First-principles data

With r²SCAN+rVV10, we obtain for the (201) monoclinic Sr3Al2P4 surface [C2/c] a surface energy σ of 0.85 J/m².
Calculations on the (210) tetragonal NaTl3Se4 surface [P4/mcc] with r²SCAN+rVV10 (remark: perhaps lowered by a distortion) yield a surface energy σ of 0.40 J/m².
With r2SCAN, we obtain for the (21-31) rhombohedral Rh4GaGe3 surface [R3] a surface energy σ of 1.43 J/m².
With r2SCAN, we obtain for a (21-30)-oriented surface of hexagonal Gd3WO6(BO3) [P6_3] a surface energy σ of 1.12 J/m².
With r2SCAN, we obtain for the (131) monoclinic Hf2TiO6 surface [P2_1/c] a surface energy σ of 1.31 J/m².
With r2SCAN, we obtain for the (10-10) hexagonal Sc3V2Si3 surface [P6_3/mcm] a surface energy σ of 1.74 J/m².
With r²SCAN+rVV10, we obtain for the (112) surface of La3Pt4In7 [C2/m] a surface energy σ of 1.07 J/m².
Calculations on the (100) orthorhombic ScRh2Sn2 surface [Pmmn] with r2SCAN yield a surface energy σ of 1.28 J/m².